## diffusion of the O interstitial or interstitialcy along the Σ7 (21-30) twin boundary in WC-type TaN
PBEsol results
remark: not checked against measurements
segregation energy of the defect from the TaN lattice interior (negative = trapped at the boundary): -4.01 eV